Crystal  Space group  Case  Theory  Remark  Substitution energy [eV]
PdCu2Sn2  P-6m2  Pt_Pd center, 1 out of 6  MACE-MPA-0 (machine-learned potential)  -  -0.01
In2AlN3  P3m1  O substituting for N (site 2 of 6), 1 in 18  r²SCAN  -  -2.13
Ti2RhN  R-3m  P_N center, 1 out of 7  r²SCAN+SOC  doubtful: it includes the strain energy of another functional's geometry  3.50
Ti3Al  P63/mmc  Ir substituting for Al, 1 in 6  HSE06  doubtful: it includes the strain energy of another functional's geometry  0.11
hexagonal zinc telluride  P6_3mc  Bi_Zn center, 1 out of 18  MACE-MPA-0 (machine-learned potential)  -  1.61
RbK2Ag3Sb2  R-3m  Zn_Ag center, 1 out of 12  PBEsol  doubtful  0.57
Mg5ZnGa6  Immm  Al_Mg center (site 1 of 3), 1 out of 15  HSE06  -  0.31
Y5Ge6  Cmmm  Sb_Ge center (9-fold site), 1 out of 18  LDA  doubtful: it includes the strain energy of another functional's geometry  0.16
LiBaAs  P-6m2  Sr_Ba center, 1 out of 8  r²SCAN  -  0.13
Ba4SrInGa5  P-6m2  Al substituting for Ga (3-fold site), 1 in 20  r²SCAN  -  0.41
Hf3Pd4Bi2Sb2  Fmm2  Sc_Hf center (site 2 of 2), 1 out of 9  r²SCAN+D3(BJ)-ATM  doubtful: it includes the strain energy of another functional's geometry  -0.68
Mg4Au3Cu  R-3m  Pt_Au center (14-fold site), 1 out of 12  PET-OMat-S (machine-learned potential)  -  -0.49
Ta4V3Rh  P4/mmm  Mo_Ta center, 1 out of 16  PET-OMat-S (machine-learned potential)  -  0.08
La4PdAg3  P4/mmm  Au substituting for Ag (14-fold site), 1 in 12  PET-OMAD-S (machine-learned potential)  -  -1.07
Sc2Ir5P2  P4/mmm  Au_Ir center (14-fold site), 1 out of 20  SevenNet-0 (machine-learned potential)  -  -0.23
Ni3Zn4  P6_3/m  In_Zn center (next to 9 Ni and 3 Zn), 1 out of 16  SG4  -  0.26
Sc2In2GaN5  Immm  Ti substituting for Sc, 1 in 6  r²SCAN  -  1.30
Ba3SiO5 (tribarium silicate)  I4/mcm  Zn_Si center, 1 out of 4  r²SCAN+rVV10  -  8.88
HfZrSbAs  P63mc  Ti substituting for Zr, 1 in 8  PBEsol  -  0.64
Sc3Hf2Sb3  P6_3/mcm  Bi_Sb center, 1 out of 12  mBEEF  doubtful: it includes the strain energy of another functional's geometry  0.81
PuTe  Fm-3m  Lu substituting for Pu, 1 in 16  r²SCAN  -  1.01
Zr2Ni12Si7  P-3  Ge_Si center (6-fold site), 1 out of 14  PBEsol  -  0.44
Cd6HgSeTe6  R3m  Sb_Te center (site 4 of 6), 1 out of 18  HSE06  doubtful: it includes the strain energy of another functional's geometry  1.42
HfSnS2Se2  C2  P_S center (3-fold site), 1 out of 8  HSE06  doubtful: it includes the strain energy of another functional's geometry  1.98
GeSi2  Pmna  Co_Si center (next to 4 Si), 1 out of 16  AM05  doubtful: it includes the strain energy of another functional's geometry  1.61
Sc4As3Se  Cmmm  S_Se center, 1 out of 4  r²SCAN+D3(BJ)-ATM  -  -0.53
BaH5O3Br  P4/nmm  S_Br center, 1 out of 4  r²SCAN+D3(BJ)  -  2.94
TaNb5Mo6  C2/m  Ti_Nb center (site 3 of 3), 1 out of 10  vdW-DF-C09  doubtful: it includes the strain energy of another functional's geometry  0.06
Hf3ZrS7Se  P3m1  I_S center (site 1 of 7), 1 out of 28  HSE06+D3(BJ)  -  0.83
Ta3W2  I4/mmm  Mo_W center, 1 out of 10  r²SCAN  -  -0.22
Sc5AgS8  I-4m2  P_S center (next to 4 Sc), 1 out of 16  MACE-MPA-0 (machine-learned potential)  -  1.90
rutile VO2  P42/mnm  Ti substituting for V, 1 in 8  r²SCAN  -  -1.89